DFT results

DFT-r2SCAN run on Y2Cu3 (0 1 0) surface [Cmcm, #63], slab: large finished: r2SCAN-calculated adsorption energy E_ads for H2O = -0.85 eV, r2SCAN-calculated adsorption energy E_ads for NH3 = -0.94 eV, adsorption energy of H2O relative to that of NH3 at the r²SCAN level = 0.092 eV
DFT-r2SCAN run on Cu7Ag [Pmmm] finished: r2SCAN-calculated adsorption energy E_ads for H2O = -0.50 eV, r2SCAN-calculated adsorption energy E_ads for NH3 = -0.76 eV, adsorption energy of H2O relative to that of NH3 at the r²SCAN level = 0.264 eV
DFT-r2SCAN run on Fe3Co4Si (1 1 4) surface [I4/mmm, #139] finished: r2SCAN-calculated adsorption energy E_ads for H2O = -0.49 eV, r2SCAN-calculated adsorption energy E_ads for NH3 = -0.84 eV, adsorption energy of H2O relative to that of NH3 at the r²SCAN level = 0.342 eV
DFT-r2SCAN run on V2Ru3In (0 0 1) surface [P4/mmm, #123] finished: r2SCAN-calculated adsorption energy E_ads for H2O = -0.31 eV, r2SCAN-calculated adsorption energy E_ads for NH3 = -0.40 eV, adsorption energy of H2O relative to that of NH3 at the r²SCAN level = 0.085 eV